Task: estimate the HSE06@PBE result for the (010) surface of GaAl5P2As4 (space group Cm) (18.0 Å film).
Answer: ionization energy 5.70 eV

Task: estimate the WC result for Ta2NbC3 (space group P-3m1).
Answer: density of states within about 0.4 eV of the Fermi level 0.337 states/eV per atom

Task: estimate the PET-OMat-S (machine-learned potential) result for a 2D sheet of WMo$_{2}$S$_{4}$TeSe.
Answer: energy of mixing from WMo2S4Se2 and WMo2S4Te2 as such sheets 5.397 meV/atom

Q: What does LDA give for bromine substituting for tellurium (next to 1 Hg and 3 Zn) in monoclinic ordered Hg$_{0.25}$Zn$_{0.75}$S$_{0.5}$Te$_{0.5}$ (space group Cm) (25% Br)?
A: The calculated gap between filled and empty levels is 0.000 eV.

Q: What does PBE give for the (110) surface of diamond-cubic Ge (space group Fd-3m) (6.0 Å film, hydrogen-capped)?
A: The surface energy relative to the bulk and H2 molecules is 0.371 J/m².

Task: estimate the PET-MAD-S 1.6 (machine-learned potential) result for rhombohedral ordered Hg$_{0.2}$Zn$_{0.8}$S (space group R3m).
Answer: bulk modulus 70 GPa

Task: estimate the PBE+D3(BJ) result for Te substituting for I in CdHgBr2I2 (space group P-4m2) (1 in 8).
Answer: net spin moment of the cell 1.001 μB and largest spin moment on one atom 0.426 μB

Q: What does PBEsol give for monoclinic ordered ZnTe$_{0.25}$S$_{0.25}$Se$_{0.5}$ (space group Pm) (remark: doubtful)?
A: The static dielectric constant is 10.4.

Task: estimate the PBEsol result for I substituting for Se (site 1 of 2) in LiGaSe2 (space group Pna21) (1 in 16).
Answer: net spin moment of the cell 0.926 μB and largest spin moment on one atom 0.176 μB

Q: What does PBEsol give for the (0 0 1) surface of CrB-type nickel monoboride (8.9 Å film)?
A: The mean distance to the nearest neighbour is 1.928 Å, the distance between the film's outermost nuclei is 7.334 Å and the shortest distance between two atoms is 1.786 Å.

Task: estimate the HSE06 result for the (1 0 0) surface of tetragonal chromium orthoniobate (space group I-4m2) (3.9 Å film).
Answer: magnetic moment 0.50 μB per atom

Q: What does PBE give for SnGeSi2O8 (space group P1)?
A: The mean distance from Sn to its 4 nearest neighbours is 1.952 Å.

Q: What does PBEsol give for the (0 1 0) surface of monoclinic intermetallic Ag$_{2}$CuAl (space group Cm) (4.4 Å film)?
A: The surface energy is 1.45 J/m².

Task: estimate the optB88-vdW result for a neutral Se vacancy (site 1 of 2) in Pt3S2Se4 (space group P-3m1) (36-atom cell, from the pure elements) (remark: doubtful: it includes the strain energy of another functional's geometry).
Answer: formation energy 1.47 eV

Q: What does r²SCAN+rVV10 give for a neutral selenium-on-tungsten antisite defect (next to 3 S and 3 Se) in trigonal ordered WS$_{1.5}$Se$_{0.5}$ (space group P3m1) (24-atom cell, from the pure elements) (remark: doubtful: it includes the strain energy of another functional's geometry)?
A: The formation energy is 6.31 eV.

Task: estimate the r2SCAN result for the (11-20) surface of hexagonal trilithium phosphide (space group P6$_{3}$/mmc) (6.3 Å film) (remark: doubtful: it includes the strain energy of another functional's geometry).
Answer: surface energy 0.84 J/m²

Q: What does optB88-vdW give for YTi3O6 (space group R3) (remark: doubtful: the run may have ended in a false, metastable or unconverged electronic or spin state)?
A: The density of states within about 0.4 eV of the Fermi level is 0.625 states/eV per atom, the spin polarisation near the Fermi level is 38.46 % and the largest spin moment on one atom is 0.774 μB.

Q: What does PBE give for the (0 1 0) surface of orthorhombic IrNiSi$_{2}$ (iridium nickel silicide) (space group Pmc2$_{1}$) (6.0 Å film)?
A: The surface energy is 2.63 J/m².

Q: What does r²SCAN+rVV10 give for tin substituting for indium (site 1 of 4) in triclinic ordered InP$_{0.75}$As$_{0.25}$ (space group P1) (1 in 16) (remark: doubtful: it includes the strain energy of another functional's geometry)?
A: The substitution energy is 1.35 eV.

Q: What does LDA give for the (1 0 0) surface of monoclinic aluminium niobate (space group P2$_{1}$) (14.6 Å film)?
A: The ionization energy is 7.80 eV.

Task: estimate the MACE-MPA-0 (machine-learned potential) result for a neutral Al-on-N antisite in wurtzite AlN (space group P63mc) (36-atom cell, Al-rich).
Answer: formation energy 7.60 eV

Task: estimate the PBE+D3(BJ) result for orthorhombic MoReS$_{4}$ (molybdenum rhenium sulfide) (space group Pmmn).
Answer: bulk modulus 56 GPa

Task: estimate the rev-vdW-DF2 result for the (1 0 0) surface of orthorhombic InAl$_{2}$P$_{3}$ (indium aluminum phosphide) (space group Cmc2$_{1}$) (12.0 Å film) (remark: doubtful: it includes the strain energy of another functional's geometry).
Answer: surface energy 0.97 J/m²

Q: What does HSE06@PBE give for a 2D sheet of monoclinic Hf$_{3}$S$_{4}$Se$_{2}$ (space group Cm) (1 layer)?
A: The ionization energy is 6.36 eV.